Computed values

PBE0 gives K2TiF6 (Fm-3m) a formation energy of -3.40 eV/atom.
DFT-PBE predicts that hexagonal Nd<sub>2</sub>Zn<sub>6</sub>Ge<sub>3</sub> (P-62m) has a formation energy of -0.42 eV/atom.
DFT-r2SCAN predicts that cubic KSi (I-43m) has a formation energy of 0.03 eV/atom.
DFT-PBE predicts that NaCo4S4 (I4/m) has a formation energy of -0.50 eV/atom.
r2SCAN+U+rVV10 predicts that monoclinic NbVBr<sub>2</sub>Cl<sub>2</sub> (P2/c) has a formation energy of -1.10 eV/atom.
r2SCAN+U+rVV10 gives cubic K<sub>2</sub>MnCl<sub>4</sub> (Fd-3m) a formation energy of -1.93 eV/atom.
DFT-PBE gives hexagonal Cs<sub>3</sub>K<sub>3</sub>Pd<sub>2</sub>Pt (P-62m) a formation energy of 0.04 eV/atom.
DFT-r2SCAN predicts that tetragonal La<sub>2</sub>Os<sub>2</sub>O<sub>11</sub> (I4/mmm) has a formation energy of -1.81 eV/atom.
DFT-r2SCAN gives triclinic KV<sub>3</sub>Te<sub>3</sub> (P-1) a formation energy of -0.71 eV/atom.
DFT-PBEsol gives LiBe5H11 (C2221) a formation energy of -0.10 eV/atom.
r2SCAN+rVV10 gives tetragonal Rb<sub>2</sub>TeI<sub>6</sub> (I4/m) a formation energy of -0.89 eV/atom.
r2SCAN+U gives MgCoF5 (C2/c) a formation energy of -2.83 eV/atom.
r2SCAN+D4 predicts that rhombohedral As<sub>4</sub>O<sub>3</sub>S<sub>3</sub> (R-3) has a formation energy of -0.65 eV/atom.
DFT-r2SCAN gives tetragonal LiYSiO<sub>4</sub> (I-4) a formation energy of -3.17 eV/atom.
DFT-r2SCAN gives monoclinic K<sub>2</sub>H<sub>2</sub>F<sub>3</sub>(HF<sub>2</sub>) (C2) a formation energy of -2.28 eV/atom.
DFT-r2SCAN gives Mn7Rh3 (I41md) a formation energy of -0.32 eV/atom.